With DFT (PBEsol), we obtain for a MoFeCuMg(110) slab (P4mm, no. 99) (5.6 Å film) a workfunction of 4.11 eV.
Calculations on a (001) thin film of NiB (about 9 Å thick, with C for the outermost B) with DFT (PBE) yield a workfunction of 5.10 eV.
Calculations on a VMoN2(11-20) slab (P6_3/mmc, no. 194) (5.6 Å film) with DFT (r2SCAN) yield a workfunction of 3.94 eV.
With DFT (PBE), we obtain for the (100) surface of orthorhombic NiGe (Pnma) (10.6 Å film) a workfunction of 4.63 eV.
Calculations on a Ti2CoAl3(110) slab (P4mm, no. 99) (6.1 Å film) with DFT (r2SCAN) yield a workfunction of 4.16 eV.
In the lab, the (111) surface of Cu (Fm-3m) shows a work function of 4.76 eV ((111) face, photoelectric). With PBE+D3, we obtain for a fcc Cu(111) slab (8.4 Å film) a workfunction of 4.77 eV.
With DFT (r2SCAN), we obtain for a Ru3Co4(100) slab (C2/m, no. 12) (12.4 Å film) a workfunction of 4.85 eV.
Calculations on a Mn2FeNi(110) slab (P4mm, no. 99) (3.5 Å film) with DFT (PBEsol) yield a workfunction of 4.51 eV.